Computed values

## CdSeMoO6, sheet, +3% biaxial strain in its plane
rSCAN results
harmonic mean of the directional hole effective masses: 2.287 m₀

## bromine(III) fluoride (space group Cmc2_1, #36), -0.5% biaxial strain in the (001) plane
PBE+D3(BJ) results
harmonic mean of the directional hole effective masses: 2.041 m₀

## MgCd2S3 (space group Pmn21)
GGA-PBEsol results
harmonic mean of the directional hole effective masses: 0.608 m₀

## 6H-SiC (space group P63mc), -2.4% biaxial strain in the (11-20) plane
GGA-PBEsol results
harmonic mean of the directional hole effective masses: 0.584 m₀
strain energy: 20.82 meV/atom
mean in-plane stress σ_∥ (positive = tensile): -13.77 GPa
measured: unstrained SiC (6H, P63mc): hole mass = 1 m_e (single overall value)

## Ga2TeSe, sheet
GGA-PBEsol results
harmonic mean of the directional hole effective masses: 0.185 m₀
average in-plane Young's modulus Y_2D: 63.33 N/m

## Al2PAs (space group Cm)
GGA-PBEsol results
harmonic mean of the directional hole effective masses: 0.287 m₀
Hill-averaged shear modulus G_H: 42.52 GPa
aggregate Young's modulus Y (VRH): 108.2 GPa
Poisson's ratio (Voigt–Reuss–Hill average): 0.273
Vickers hardness H_V from an empirical formula: 6.421 GPa

## AlB7N8 (space group Cmm2)
GFN1-xTB (tight binding) results
remark: doubtful
harmonic mean of the directional hole effective masses: 1.005 m₀

## ordered Sn0.125Si0.875C (space group Pm, #6), -0.75% biaxial strain in the (001) plane
GGA-PBE results
harmonic mean of the directional hole effective masses: 0.666 m₀
strain energy: 2.132 meV/atom
mean in-plane stress σ_∥ (positive = tensile): -4.046 GPa

## tetragonal rutile stannic oxide
GGA-PBE results
harmonic mean of the directional hole effective masses: 1.455 m₀

## antimony sulfide bromide (space group Pnma, #62)
rev-vdW-DF2 results
harmonic mean of the directional hole effective masses: 0.727 m₀

## AlGaLa2O6 (space group C2/m, #12)
GGA-PBE results
harmonic mean of the directional hole effective masses: 1.531 m₀

## Ga5P2As3 (space group Imm2)
DFT-LDA results
harmonic mean of the directional hole effective masses: 0.127 m₀